{"compound": "VSeBr", "space_group": "P21/m", "system": "at 4 GPa", "method": "revTPSS", "magnetization M [Bohr magnetons per atom]": 0.67}
{"compound": "Heusler TiCo2Al", "space_group": "Fm-3m", "method": "LDA", "magnetization M [Bohr magnetons per atom]": 0.18, "measured": "saturation moment per atom = 0.185 μB (L2_1 Heusler)"}
{"compound": "MnCu5", "space_group": "Cmmm", "method": "HSE06", "magnetization M [Bohr magnetons per atom]": 0.75}
{"compound": "cubic Al₃Fe₅", "space_group": "Im3̄m, #229", "method": "LDA", "magnetization M [Bohr magnetons per atom]": 0.51}